First-principles data

HSE06 gives neutral In on the As site (In<sub>As</sub>) (next to 2 B) in InB<sub>5</sub>P<sub>3</sub>As<sub>3</sub> (space group Cm) (36 atoms per supercell) an electronic DOS in a window of about ±0.4 eV centered on the Fermi energy of 0.008 states/eV per atom. HSE06 gives neutral Al on the Zr site (Al<sub>Zr</sub>) in Zr<sub>3</sub>CoPtNiAl<sub>3</sub> (space group P3) (27 atoms per supercell) an electronic DOS in a window of about ±0.4 eV centered on the Fermi energy of 0.343 states/eV per atom. HISS predicts that D019 Fe3Ga (space group P63/mmc) has an electronic DOS in a window of about ±0.4 eV centered on the Fermi energy of 0.364 states/eV per atom, a spin polarization P close to the Fermi level of -35.35 % and a largest single-site spin moment (m<sub>max</sub>) of 3.120 μ_B. As measured, Fe3Ga (Fm-3m) has an ordered moment of 1.5 μB (for Fe, 298 K, site A). LDA gives a neutral missing S atom (v<sub>S</sub>) in PdPS (space group P2<sub>1</sub>3) (24 atoms per supercell) an electronic DOS in a window of about ±0.4 eV centered on the Fermi energy of 0.442 states/eV per atom. r2SCAN predicts that a neutral La vacancy in La2RuPt3P4 (space group P-4m2) (30-atom cell) has an electronic DOS in a window of about ±0.4 eV centered on the Fermi energy of 0.510 states/eV per atom. LDA gives Nb<sub>2</sub>VCr (space group Cmmm) an electronic DOS in a window of about ±0.4 eV centered on the Fermi energy of 1.343 states/eV per atom. r2SCAN-L predicts that a substitutional N impurity at the Se site (N<sub>Se</sub>) in Pd<sub>3</sub>Se (space group Cmcm) (1 out of 8) has an electronic DOS in a window of about ±0.4 eV centered on the Fermi energy of 0.644 states/eV per atom. r2SCAN predicts that Np (space group P4/nmm) has an electronic DOS in a window of about ±0.4 eV centered on the Fermi energy of 2.269 states/eV per atom. r2SCAN gives Sn substituting for Ge in GdCuGe (space group P63/mmc) (1 in 8) an electronic DOS in a window of about ±0.4 eV centered on the Fermi energy of 0.300 states/eV per atom, a spin polarization P close to the Fermi level of 41.55 %, a total magnetic moment per cell of 56.62 μ_B and a largest single-site spin moment (m<sub>max</sub>) of 6.822 μ_B. v2-sregTM gives a neutral Sb vacancy (3-fold site) in Sb3Se2 (space group R-3m) (35-atom cell) an electronic DOS in a window of about ±0.4 eV centered on the Fermi energy of 0.417 states/eV per atom. HISS predicts that SrCu<sub>2</sub>O<sub>3</sub> (space group Cmmm) has an electronic DOS in a window of about ±0.4 eV centered on the Fermi energy of 0.221 states/eV per atom. HISS gives neutral Zn on the Au site (Zn<sub>Au</sub>) (4-fold site) in La<sub>2</sub>RhAu<sub>3</sub>Zn<sub>4</sub> (space group P-4m2) (30 atoms per supercell) an electronic DOS in a window of about ±0.4 eV centered on the Fermi energy of 0.456 states/eV per atom. PBEsol predicts that HfAuAl (space group P-6m2) (remark: doubtful) has an electronic DOS in a window of about ±0.4 eV centered on the Fermi energy of 0.491 states/eV per atom. r2SCAN gives a neutral native Mn interstitial (Mn<sub>i</sub>) in MnAu<sub>7</sub> (space group I4/mmm) (32 atoms per supercell) an electronic DOS in a window of about ±0.4 eV centered on the Fermi energy of 0.316 states/eV per atom, a spin polarization P close to the Fermi level of -2.53 %, a total magnetic moment per cell of 4.17 μ_B and a largest single-site spin moment (m<sub>max</sub>) of 4.208 μ_B. PBEsol predicts that a substitutional Cu impurity at the Mg site (Cu<sub>Mg</sub>) in MgTi<sub>3</sub>C (space group Pm-3m) (1 out of 7) has an electronic DOS in a window of about ±0.4 eV centered on the Fermi energy of 0.667 states/eV per atom. LDA predicts that a neutral Al vacancy in Mo2Al (space group P-3m1) (27-atom cell) has an electronic DOS in a window of about ±0.4 eV centered on the Fermi energy of 0.540 states/eV per atom.